Simulation summary

Q: What does DFT (r2SCAN) give for triclinic Mg3Hf4Zr2 (P-1)?
A: The energy of formation is 0.04 eV per atom.